[r2SCAN+rVV10] TlPbOF [P4/nmm]: volume per atom = 21.2 Å^3/atom
[DD-r2SCANH] MgO: offset of the lowest direct gap above the band gap computed with DD-r²SCANH = 0.00 eV
[HSE06 hybrid DFT] UMoO4F4 [P321]: calculated Eg = 4.55 eV
[HSE06+D3] BiSb3O4F12 [P1]: net spin moment = 0.00 Bohr magnetons per atom
[our DFT code (PBEsol)] In2O3: In2O3 with 4 F added and 1 O removed, in charge state −1, structure 069cbc: net change in energy since the start = 0.46 eV
[DFT (PBEsol)] spinel MgAl2S4: net spin moment = 0.00 Bohr magnetons per atom
[r2SCANh] KPbBiF6 [Cmcm]: enthalpy of formation = -2.70 eV/atom
[r2SCAN+U, scaled to measurement] Cs2CdP2O7 [Pnma], ion: Mn2+: Mn²⁺ emission energy (r2SCAN+U) = 2.00 eV
[r2SCAN meta-GGA] BN: monolayer hexagonal BN with 3 C added and 1 N removed, structure bc6b81: net change in energy since the start = -0.95 eV
[our DFT code (r2SCAN)] CuAlO2, doped with 10^16 cm⁻³ Li, grown at 1100 °C with anion share 1 and copper share 0: log₁₀ of the hole density in cm⁻³ = 19.39, base-10 logarithm of the equilibrium solubility in cm⁻³ = 19.53, supersaturation of the dopant = -0.968 eV
[a learned potential, on a structure that the potential relaxed and DFT didn't] CrMoO6 [Pm]: MLIP-relaxed volume (no DFT relaxation) = 14.49 Å^3/atom, MLIP formation energy (MLIP-relaxed structure, no DFT relaxation) = -1.688 eV/atom, energy relative to competing phases from a machine-learning potential, on a geometry optimized with the potential but not with DFT = 46 meV/atom
[HSE06 hybrid DFT] ZrSnO4 [P2/c]: calculated minimum vertical gap between the valence and conduction bands = 5.46 eV
[r2SCAN+rVV10] Ba3Te4I2 [C2/c]: volume per atom = 41.7 Å^3/atom
[our DFT code (PBEsol)] SiC: 4H-SiC with 3 C removed, structure 7da9e4: net change in energy since the start = -0.17 eV
[r2SCAN meta-GGA] C40 TaSi2 [P6222], (0001) surface (remark: on (0001), nearest to Ta): kinetic barrier to dissociation of surface-bound H2 with the r2SCAN meta-GGA = 0.14 eV, r2SCAN transition-state energy for H2 dissociation = -0.46 eV
[r2SCAN meta-GGA] B2 TmMg [Pm-3m], (100) surface: surface energy = 1.08 J/m²
[r2SCAN+rVV10, against HSE06's band edges] Cs3Tl2Cl9 [P-3m1], hydrogen interstitial: Hi acceptor level above the VBM = 1.86 eV
[r2SCAN meta-GGA] LuOF [Fddd]: enthalpy of formation = -4.10 eV/atom
[r2SCAN meta-GGA] Os2TiSi [Fm-3m]: calculated Eg = 0.00 eV
[r2SCAN meta-GGA] Sr2MgGe2 [Cmcm]: enthalpy of formation = -0.66 eV/atom
[band alignment (HSE06, as a correction to r2SCAN+rVV10)] NaAg2BiCl6(0001) surface [R-3]: HSE06 min(CBO, VBO) vs. GaAs = -0.04 eV, HSE06 conduction band offset relative to GaAs = -0.04 eV, valence-band discontinuity ΔEv seen by holes from GaAs (HSE06 hybrid functional) = 2.92 eV
[r2SCAN meta-GGA] Eu2NF2 [P4/nmm]: calculated density = 7.92 g/cc, formation energy with respect to competing phases = 60 meV/atom, E_coh = 5.03 eV/atom, DOS at the Fermi level = 1.23 per eV per atom
[r2SCAN meta-GGA] YNi4Ga2 [P42/mnm]: enthalpy of formation = -0.44 eV/atom
[VASP (PBEsol, Makov-Payne)] threefold-coordinated oxygen vacancy adjacent to Ta and La in HfO2 at Δμ(O) = −3 eV: thermal trap depth (1st electron) = 1.46 eV, relaxation energy (1st e⁻) = 1.09 eV, effective Hubbard U of the defect = 0.323 eV, EB = 1.07 eV